Calculated properties

Ta2N (P-3m1, #164), freestanding (01-11) thin film (t = 0.7 nm), 9 atomic planes, Ta termination top and bottom, bulk-truncated d12(Ta–N) = 0.18 Å, 300 K, I ∥ [11-2-3]; PBEsol + non-self-consistent spin-orbit coupling on rescaled r²SCAN geometries (remark: not checked against measurements); ballistic conductance per width (Fermi level shifted by -0.2 eV) 4.00 G₀/nm; ballistic conductance per width (Fermi level shifted by -0.1 eV) 3.75 G₀/nm; ballistic conductance per width (Fermi level shifted by +0.1 eV) 4.29 G₀/nm; ballistic conductance per width (Fermi level shifted by +0.2 eV) 4.27 G₀/nm
Ge dangling bond backed by two Ge and one O, with the dangling-bond Ge swapped for P, near the GeO2 interface on Ge(001), distance from interface 1 into the Ge: 0.8 Å; HISS (remark: one site in one model; shallow levels aren't counted); stable charge across the gap of Ge 0.00 e
ordered AlSb0.125As0.875 (F-43m, #216), substitutional lead impurity at the aluminum site, ordered-alloy host, Wyckoff position 16e, coordinated by 4 As atoms (mean bond length 2.48 Å); HSE06 hybrid DFT (remark: a charge may not be stable; this method missed its lab check); lowest stable charge -1 e
IM3 in the hydrolysis of the Si-N bond of Si(NHSiH3)(NH2)2-NH2 (Si₃N₄ cluster model) by water with NH3 as helper, in aqueous solution, 3 further explicit waters, etchant at 1 mol/L, associative path; at this point: adduct; B3LYP-D4/C-PCM; Si-N distance (bond to the leaving group) 2.120 Å; Si-O distance (new bond) 1.732 Å; angle between the new bond and the bond to the leaving group 177 degrees
N added to a regular As-As bond near the interface of Al2O3 on the As-terminated (001) face of In0.5Ga0.5As, at a depth of 1.2 Å in In0.5Ga0.5As, measured from interface 1 between its upper As-terminated (001) face and Al2O3; HSE06 hybrid DFT (remark: one site in one model; this method missed its lab check); isotropic As-75 hyperfine coupling of the atom with the most spin (charge state 0) 93.7 MHz
adsorbed Rh(CH2CHCH2)2 on Rh(111) with preadsorbed I at 3.8 atoms/nm², cell cross-section 1.57 nm^2; rev-vdW-DF2; shortest bond from adsorbate Rh to surface Rh 2.56 Å; shortest bond from adsorbate C to surface Rh 2.11 Å; longest Rh-C bond length within the adsorbate 2.17 Å; longest C-C bond length within the adsorbate 1.47 Å
interstitial oxygen near the interface between amorphous HfO2 and the underlying amorphous In2O3, z = 0.3 Å into a-HfO2 (z = 0 at interface 2), bonding neighbors: q = +2, 1 Hf + 2 O, and q = -2, 3 Hf; HSE06 hybrid DFT (remark: one site in one model; shallow levels aren't counted; includes a wider rearrangement of the stack; its depth differs with its charge); stable charge with the Fermi level at the VBM of amorphous In2O3 2 e; stable charge with the Fermi level at the CBM of amorphous In2O3 -2 e
SiH3Cl adsorbed on Ru/Si-terminated CsCl-type RuSi(110) precovered with 3.1 PF3 per nm², 0.97 nm² cell; rev-vdW-DF2 (remark: it may split as it lands); shortest bond from adsorbate Si to surface Ru 2.39 Å; shortest bond from adsorbate Si to surface Si 2.90 Å; shortest bond from adsorbate H to surface Ru 1.67 Å; longest Si-H bond length within the adsorbate 1.85 Å; Si-Cl bond length within the adsorbate 2.08 Å
amorphous mixed oxide of indium, gallium and zinc in the atomic proportions 2:1:3, Ga atom (bonded to 4 O; 3.98 Å from the defect) at interstitial H (charge +1; as a hydroxyl; nearest metals Zn at 2.5 Å, Zn at 2.5 Å, Zn at 2.6 Å, In at 2.7 Å and In at 3.2 Å); HSE06 on r²SCAN geometries (remark: such values missed their lab check; a learned potential made the glass; includes a lasting rearrangement of the glass); quadrupole coupling C_Q of ⁷¹Ga -16.4 MHz
B/La co-doped zinc-blende AlN (8.33% B and 8.33% La, as fractions of cation sites), fully relaxed Al40B4La4N48 supercell, one special quasi-random structure; DFT-LDA (remark: not checked against measurements); energy relative to the wurtzite phase 48.4 meV per formula unit
zincblende ZnS(110) surface with one H2S adsorbed per surface Zn atom and 1/3 of the molecules dissociated to SH + H, band of the antisymmetric deformation of CH3 bonded to Si (6 modes per cell) at the reacting site after the step S-H* + SiMe3(NMe2) → S-SiMe3* + HNMe2, supercell cross-section 1.2 nm²; r²SCAN+rVV10 (remark: not checked against measurements; the product may have lower forms); infrared intensity (per cell, field normal to the surface) 7.7 km/mol
initially bare anatase TiO2(001), after replacing 3.1 O per nm² by 2 Cl each, 1.28 nm² cell; r²SCAN+rVV10 (remark: a rebuilt layer, which a real surface needn't reach; the starting surface has a lower form); number of broken back bonds in the cell 4